First-principles data

Task: estimate the r2SCAN result for HfN₃Zr₂ in P6̄m2, hexagonal (lattice parameters set to HfNb₂N₃ values).
Answer: DOS within ~0.4 eV of EF 0.296 states/eV per atom

Task: estimate the PBEsol result for GePdTi in P6̄m2, hexagonal (remark: without LO-TO splitting).
Answer: maximum zone-center phonon frequency (no LO-TO splitting) 256 cm-1

Q: What does SevenNet-l3i5 (machine-learned potential) give for CrNi₃P₃Pd₂ in Amm2, orthorhombic?
A: The V/N is 12.1 Å^3/atom.

Task: estimate the PBEsol result for AlAs₂Ga₃Sb₂ in Pmm2, orthorhombic ((100) plane strained biaxially by +1.6%) (remark: without LO-TO splitting).
Answer: maximum zone-center phonon frequency (no LO-TO splitting) 339 cm-1

Q: What does MGGAC give for Sc2IrCu in Fm-3m (+2.4% biaxial strain in the (110) plane)?
A: The DOS within ~0.2 eV of EF is 0.539 states/eV per atom and the average Fermi velocity is 4.872 10⁵ m/s.

Q: What does PBEsol give for NiPtRu₄ in Cmmm, orthorhombic?
A: The θD from the mean sound velocity is 491.6 K.

Task: estimate the LDA result for Zr2CrN in R-3m (remark: doubtful: it relaxed to a cell whose proportions differ from the given one's by over 8%).
Answer: V/N 14.3 Å^3/atom

Q: What does WC give for In₃VZr₂ in R3̄m, rhombohedral (lattice parameters set to Zr₂VAl₃ values)?
A: The calculated energy gap is 0.00 eV.

Q: What does r2SCAN give for Ge₃Sc₄SiTi₄ in I4mm, tetragonal?
A: The DOS within ~0.4 eV of EF is 0.782 states/eV per atom, the max. Γ phonon freq. (computed cell) is 324.5 cm-1 and the ΔH_mix relative to ScTiSi (P4/nmm) and ScTiGe (P4/nmm) is -0.113 meV atom⁻¹.

Task: estimate the r2SCAN result for Cd3ZnS3Se in R3m.
Answer: lattice parameter a 8.210 Å, c-axis lattice parameter 10.12 Å, mass per unit volume 4.873 g cm⁻³ and average nearest-neighbor distance ⟨dNN⟩ 2.441 Å

Q: What does MACE-MPA-0 (machine-learned potential) give for Al₂AsIn₂N₃ in Cmm2, orthorhombic (lattice parameters set to Ga₂Al₂N₃As values) (remark: without LO-TO splitting)?
A: The maximum zone-center phonon frequency (no LO-TO splitting) is 709 cm-1.

Task: estimate the HSE12 result for KNa₂P in Fm3̄m, cubic.
Answer: second-order elastic constant C44 17.49 GPa, νH 0.242, vL (polycrystal) 4.764 km/s, polycrystalline shear wave velocity 2.780 km/s and θD from the mean sound velocity 322.2 K

Q: What does MS-PBEl give for Ag₂BaSn₃ in P6/mmm, hexagonal?
A: The V/N is 26.9 Å^3/atom.

Q: What does PBEsol give for CoLa₂NiO₆ in R3̄, rhombohedral (remark: doubtful)?
A: The V/N is 11.0 Å^3/atom.

Q: What does DD-r2SCANH give for FrRb2Ag3As2 in R-3m (on the lattice of FrRb2Ag3P2)?
A: The calculated energy gap is 2.12 eV.

Task: estimate the r2SCAN result for InAl2Ga2As5 in Imm2.
Answer: V/N 23.8 Å^3/atom

Task: estimate the r2SCAN result for BaMg2N2 in P-3m1.
Answer: lowest zone-center optical phonon frequency (negative if imaginary) 82.67 cm-1

Task: estimate the PET-MAD-S 1.6+D3(BJ) (machine-learned potential) result for BrOSr in C2/m, monoclinic (at 3 gigapascals).
Answer: V/N 20.8 Å^3/atom

Task: estimate the PBEsol result for Au₄Cs₃I₂Rb₃ in C2/m, monoclinic.
Answer: direction-averaged optical dielectric constant 3.530 and directionally averaged long-wavelength refractive index 1.879

Q: What does r2SCAN give for InO₆RuSr₂ in Fm3̄m, cubic (lattice parameters set to Sr₂RuAlO₆ values)?
A: The largest local magnetic moment (spin contribution) is 1.694 μB.

Task: estimate the HSE06 result for TaMoRhPt in Pmmm.
Answer: calculated energy gap 0.00 eV

Task: estimate the HISS result for Ag₃NbSe₃Te in R3m, rhombohedral.
Answer: calculated energy gap 2.23 eV

Task: estimate the PBEsol result for Al₂GaP₃ in C222₁, orthorhombic.
Answer: polycrystalline shear wave velocity 4.036 km/s and θD from the mean sound velocity 489.6 K

Q: What does PBEsol give for Au₄Bi₄SiSn in Pm, monoclinic ((001) plane strained biaxially by +1.5%)?
A: The DOS within ~0.2 eV of EF is 0.478 states/eV per atom and the average in-plane stress (σxx + σyy)/2 (tensile > 0) is 0.766 GPa.

Task: estimate the WC result for AlZr2Ti in P4/mmm.
Answer: formation energy -0.20 eV/atom

Q: What does PET-OMat-S (machine-learned potential) give for ordered Sn₀.₄Si₀.₂Ge₀.₄ in R3m, rhombohedral (at 8 gigapascals) (remark: without LO-TO splitting)?
A: The maximum zone-center phonon frequency (no LO-TO splitting) is 398 cm-1.

Q: What does HSE06+D3(BJ) give for Cu₂O₃Si in Cmc2₁, orthorhombic ((100) plane strained biaxially by +1.6%)?
A: The calculated energy gap is 2.72 eV.

Q: What does HSE06 give for Cs3RbLi2P2 in Pm?
A: The calculated energy gap is 1.58 eV.

Q: What does HSE06 give for AgGaScSn in Pmmm, orthorhombic?
A: The calculated energy gap is 0.00 eV.

Task: estimate the r2SCAN result for CaCu₂S₃SeSi in Cm, monoclinic.
Answer: static dielectric constant κ 10.5

Task: estimate the HISS result for Hg₂S₂Te₃Zn₃ in Imm2, orthorhombic.
Answer: calculated smallest valence-to-conduction band gap at the same k-point 1.060 eV

Task: estimate the HSE06+D3 result for LaCl2Br in R-3m.
Answer: calculated energy gap 4.60 eV